Formula	Space group	Case	Theory	Result
HfTiSi2	P21/m	-	r2SCAN	N(E) within ~0.2 eV of EF 0.253 states/eV per atom
ZnSiCl6	R-3, no. 148	Si_Zn⁰ center, 32-atom cell	PBE+D3(BJ)	calculated largest energy gap near the Fermi level 1.779 eV; calculated gap between the highest occupied and lowest unoccupied levels 1.779 eV
Ta2V3Si (tantalum vanadium silicide)	P6_3/mmc, no. 194	(10-10) surface plane, 8.6 Å film	PBE	workfunction 4.31 eV
TiTaGe2Si2	C2, no. 5	-	r2SCAN	ΔHf -0.37 eV/atom
In2Al3P2As3	R3m	-	PET-OMAD-S (machine-learned potential)	elastic modulus C44 28.24 GPa
CdCl2-type cobalt chloride	R-3m, no. 166	free-standing 2D crystal, 2 layers	rev-vdW-DF2	mean nearest-neighbor separation 2.415 angstrom; thickness excluding van der Waals radii 8.453 angstrom; average spacing between adjacent layers 5.762 angstrom
MnS2	Pa-3	-	PBEsol	net magnetization 0.33 μB/atom
NaMgAs	P4/nmm	(001) surface, 14.4 Å film	PBE	valence band maximum below the vacuum level 3.00 eV